formula & symmetry & functional & mean distance from Y to its 12 nearest neighbours [Å] & mean distance from Sc to its 12 nearest neighbours [Å] \\
\hline
Sr2YScAu4Zn4 & C2/m, monoclinic & PBEsol & 3.011 & 2.974 \\